Simulation summary

YAgCuSi2 in I-4m2 was studied in r²SCAN-L, where its enthalpy of formation equals -0.41 eV/atom.
MoRuAg in #107 was studied in DFT-PBEsol, where its enthalpy of formation equals 0.33 eV/atom.
Bi2In2SO5 in #1 was studied in DFT (r2SCAN), where its enthalpy of formation equals -1.28 eV/atom.
Sr2Ge4Te5S in #12 was studied in DFT-PBEsol, where its enthalpy of formation equals -0.60 eV/atom.
MgHg2Be2S5 in #44 was studied in PET-OMAD-S (machine-learned potential), where its enthalpy of formation equals -0.72 eV/atom.
Within DFT (r2SCAN), CdZnGeSe4 in #82 is found to have an enthalpy of formation of -0.57 eV/atom.
CsPbIrH6 in #156 was studied in optB88-vdW, where its enthalpy of formation equals -0.27 eV/atom.
Within PET-OMAD-S (machine-learned potential), Ga4InSb5 in #44 is found to have an enthalpy of formation of -0.11 eV/atom.
Within vdW-DF, RuPtGaAl in F-43m is found to have an enthalpy of formation of -0.57 eV/atom.
Within MACE-MPA-0 (machine-learned potential), RbK2LuBr6 in #146 is found to have an enthalpy of formation of -1.98 eV/atom.
Mg4Te3O in #215 was studied in DFT (r2SCAN), where its enthalpy of formation equals -1.31 eV/atom.
ZnWN2 in #194 was studied in DFT (LDA) (remark: doubtful: it includes the strain energy of another functional's geometry), where its enthalpy of formation equals -0.61 eV/atom.
Cs3RbTe2 in #115 was studied in DFT (LDA), where its enthalpy of formation equals -1.05 eV/atom.
Within DFT (r2SCAN), Fr3YF6 in #87 is found to have an enthalpy of formation of -3.52 eV/atom.
Within r²SCAN+D3(BJ)-ATM, ZrTiSi2O8 in #21 is found to have an enthalpy of formation of -3.07 eV/atom.
Ca2CN2I2 in #12 was studied in vdW-DF-C09, where its enthalpy of formation equals -1.54 eV/atom.
InGa2Al2Sb5 in I-4m2 was studied in vdW-DF-C09 (remark: doubtful: it includes the strain energy of another functional's geometry), where its enthalpy of formation equals -0.09 eV/atom.
CsGaNH in #156 was studied in RPA@r²SCAN, where its enthalpy of formation equals -0.14 eV/atom.
Within DFT-PBEsol, Mg3CdHg2Te6 in C2/m is found to have an enthalpy of formation of -0.36 eV/atom.
Within DFT (r2SCAN), H2Ba2SOI2 in Cm (remark: doubtful: it includes the strain energy of another functional's geometry) is found to have an enthalpy of formation of -1.79 eV/atom.
Within optB86b-vdW, BaMg2O3 in #71 is found to have an enthalpy of formation of -2.88 eV/atom.
Within hybrid DFT (HSE06), ScPtPd2 in P4/mmm is found to have an enthalpy of formation of -1.09 eV/atom.
Within hybrid DFT (HSE06), MgPt2 in #189 (remark: doubtful: it includes the strain energy of another functional's geometry) is found to have an enthalpy of formation of -0.68 eV/atom.
CaLaRuCu in #38 was studied in DFT-PBEsol, where its enthalpy of formation equals -0.07 eV/atom.
CaNi3ZnAl in #10 was studied in BEEF-vdW, where its enthalpy of formation equals -0.36 eV/atom.
RbLi2ScAs2 in #164 was studied in AM05, where its enthalpy of formation equals -0.78 eV/atom.
Zr2Zn2GaGe in #187 was studied in PET-OMAD-S (machine-learned potential), where its enthalpy of formation equals -0.52 eV/atom.
Mg3ZnS4 in Cmmm was studied in DFT (LDA) (remark: doubtful: it includes the strain energy of another functional's geometry), where its enthalpy of formation equals -1.34 eV/atom.
Within r²SCAN+SOC, CaRhAl in #189 is found to have an enthalpy of formation of -0.65 eV/atom.
Within rev-vdW-DF2, Sb2S2Se in #160 is found to have an enthalpy of formation of -0.32 eV/atom.
Within BLYP, RbLiSnCl6 in #149 (remark: doubtful: it includes the strain energy of another functional's geometry) is found to have an enthalpy of formation of -1.42 eV/atom.
Within r²SCAN+D4, K2BaSrI6 in #146 (remark: doubtful: it includes the strain energy of another functional's geometry) is found to have an enthalpy of formation of -2.07 eV/atom.